First-principles data

Q: What does PBEsol give for BiSbNb2O8 (I-4) (remark: doubtful: the cell and its end members may not have kept one structure)?
A: The alloy formation enthalpy from the I41/a parent compounds BiNbO4 and SbNbO4 is 2.190 meV per atom.